ωB97M-V//ωB97X-D3(BJ) run on gaseous RhH(CO)2, name: dicarbonylhydridorhodium finished: energy change on structural relaxation of the cation after vertical ionization = -0.29 eV, energy change of the anion on relaxation from the neutral geometry = -0.19 eV
rev-vdW-DF2//r2SCAN+rVV10 run on GaMe3 adsorbed on bare rutile SnO2(110), coverage 0.78 per nm², intact (remark: not checked against measurements; depends on the slab's thickness; at best metastable, as a reacted form is lower in r2SCAN+rVV10) finished: adsorption energy, negative when adsorption is favourable = -0.95 eV
r2SCAN+rVV10 run on short-circuited WN(0001)/HfO2(001)/WN(0001) capacitor with a polar Pca2_1 film and W-terminated electrodes, 8 cation planes thick, NiAs-type WN strained to fit the film, abrupt single-domain model, polarization counted from cubic fluorite (remark: not checked against measurements) finished: lowest eigenvalue of the in-plane strain tensor of the electrode matched to the film (tension positive) = 6.4 %, maximum principal strain of the electrode matched to the film (tensile positive) = 6.7 %
scalar-relativistic MP2 run on neutral Sc atom interacting with a neutral Ta atom in vacuum, lowest electronic state found, head-on collision, by centre-of-mass energy (remark: not checked against measurements) finished: minimum approach distance at an energy of 300 eV = 0.835 Å, minimum approach distance at an energy of 1000 eV = 0.612 Å, minimum approach distance at an energy of 3000 eV = 0.4377 Å